Within r2SCAN meta-GGA, NaMg₂AlS₄ [I-42m] is found to have a D_calc of 2.08 g cm⁻³ and a cohesive energy E_c of 4.01 eV atom⁻¹. Within r2SCAN+rVV10 with HSE06 band edges, the tetragonal iron platinum (001)/cubic calcium sulfide (100) interface (remark: this method failed a lab check: a barrier's change between two metals on one substrate) is found to have an n-type Schottky barrier of 1.31 eV and a p-type Schottky barrier of 2.09 eV. cubic barium sulfide (100) covered by cubic sodium chloride (100) was studied in r2SCAN+rVV10, where its work per unit area to separate the interface into two free surfaces equals 0.295 J/m2, its shortest interfacial contact distance equals 3.02 Å and its interfacial dipole energy equals 0.101 eV. cubic barium stannate (100) covered by titanium disilicide (010) (Fddd) was studied in r2SCAN+rVV10 (remark: this method failed a lab check: work of separation), where its work per unit area to separate the interface into two free surfaces equals 2.31 J/m2. Within a dielectric-dependent hybrid with spin–orbit coupling, PbHf0.25Ti0.75O3/KTa0.5Sb0.5O3 on BaHf0.25Ti0.75O3(001) (remark: this method failed a lab check: barrier for electrons) is found to have a CBO (KTa₀.₅Sb₀.₅O₃ relative to PbHf₀.₂₅Ti₀.₇₅O₃) of 0.823 eV. Within r2SCAN+rVV10, I4/mcm TiSb2(110) on F-43m BeS(110) (remark: this method failed a lab check: work of separation) is found to have a work per unit area to separate the interface into two free surfaces of 0.651 J/m2. a PtSTe/hafnium disulfide van der Waals heterostructure was studied in r2SCAN+rVV10 (remark: unreliable, as it has next to no gap), where its binding energy per unit area equals 14.7 meV/Å², its interfacial distance equals 3.56 Å and its interface dipole potential step equals -0.209 eV. Within r2SCAN+rVV10, Zr₆CuSn₂ [P-62m] is found to have an E_f of -0.42 eV atom⁻¹. Ir(111) on KBr(110) (rock salt structure) was studied in r2SCAN+rVV10 with HSE06 band edges, where its n-type Schottky barrier equals 2.73 eV. a film of barium on boron arsenide (110) was studied in r2SCAN with HSE06 band edges (remark: this method failed a lab check: a barrier's change between two contacts on one III–V crystal; this method failed a lab check: a barrier's change between two nitrides or other such compounds on Si or Ge), where its n-type Schottky barrier equals 1.42 eV and its p-type Schottky barrier equals 0.342 eV. Within r2SCAN meta-GGA, nickel containing dissolved osmium at 600 kelvin is found to have a segregation free energy at grain boundaries (ΔF_seg) of -0.147 eV, a segregation energy at the most favorable site of -0.289 eV and a misfit volume ΔV of 4.32 Å³. hexagonal tungsten diselenide (0001) covered by rock-salt magnesium oxide (100) was studied in r2SCAN+rVV10, where its work per unit area to separate the interface into two free surfaces equals 0.425 J/m2, its shortest interfacial contact distance equals 3.11 Å and its interfacial dipole energy equals -0.153 eV. rhombohedral bismuth (01-12) covered by orthorhombic diniobium carbide (100) was studied in r2SCAN+rVV10, where its work per unit area to separate the interface into two free surfaces equals 2.22 J/m2, its shortest interfacial contact distance equals 2.59 Å and its Φ(Nb₂C) − Φ(Bi) equals -0.541 eV. orthorhombic aluminum titanate (011) covered by hexagonal cadmium sulfide (11-20) was studied in r2SCAN+rVV10, where its work per unit area to separate the interface into two free surfaces equals 0.381 J/m2, its shortest interfacial contact distance equals 2.33 Å and its interfacial dipole energy equals 0.819 eV. the hexagonal beryllium oxide (10-10)/monoclinic alumina (100) interface was studied in r2SCAN+rVV10 with HSE06 band edges, where its VBO (BeO relative to Al₂O₃) equals -0.980 eV and its CBO (BeO relative to Al₂O₃) equals 1.98 eV. Within r2SCAN+DMFT at 600 K with a fixed double counting, paramagnetic, MnFe4CoRh2 [P4mm] (double counting: fixed, kelvin: 600) is found to have a DMFT gap in the paramagnetic phase of 0.0 eV, a largest dynamically screened local magnetic moment along a single axis in the paramagnetic phase (DMFT) of 3.58 Bohr magnetons and a maximum instantaneous local moment along a single axis (DMFT) of 3.75 Bohr magnetons. titanium dioxide (100) (P4₂/mnm) covered by monoclinic Pd₅B₂ (100) was studied in r2SCAN+rVV10, where its shortest interfacial contact distance equals 1.35 Å and its interfacial dipole energy equals -0.646 eV. rhodium (001) bonded to scandium disilicate (111) was studied in r2SCAN+rVV10, where its film–substrate separation equals 1.69 Å. Within r2SCAN+rVV10, rock-salt magnesium oxide (100) covered by trigonal zirconium ditelluride (0001) is found to have a shortest interfacial contact distance of 3.31 Å and an interfacial dipole energy of 0.236 eV. Within r2SCAN+rVV10, hexagonal zinc oxide (0001)A covered by trigonal lanthanum oxide (0001) is found to have a work per unit area to separate the interface into two free surfaces of 2.14 J/m2, a shortest interfacial contact distance of 2.00 Å and an interfacial dipole energy of 0.689 eV. the monoclinic barium bismuthate (111)/tetragonal magnesium hydride (100) interface was studied in r2SCAN+rVV10 with HSE06 band edges, where its VBO (BaBiO₃ relative to MgH₂) equals 1.66 eV and its CBO (BaBiO₃ relative to MgH₂) equals -2.63 eV. Within r2SCAN+rVV10 with HSE06 band edges, the tetragonal germanium dioxide (101)/rhombohedral magnesium titanate (0001) interface is found to have a VBO (GeO₂ relative to MgTiO₃) of -2.23 eV and a CBO (GeO₂ relative to MgTiO₃) of -3.74 eV. MoTe2 on PdS2 was studied in r2SCAN+rVV10, where its binding energy per unit area equals 16.8 meV/Å², its interfacial distance equals 3.46 Å and its interface dipole potential step equals -0.0488 eV. rhombohedral lanthanum aluminate (0001) covered by cubic nickel monoaluminide (111) was studied in r2SCAN+rVV10, where its shortest interfacial contact distance equals 1.77 Å and its interfacial dipole energy equals 1.47 eV.